Within r2SCAN+rVV10, In₃SbTe₂ (Immm) is found to have a compression modulus of 54 GPa.

Within r2SCAN+rVV10, Sn₃Ag₃Ge₂P₆(310) surface (I4̄3m) (remark: perhaps lowered by a distortion) is found to have a surface formation energy of 0.9 J/m².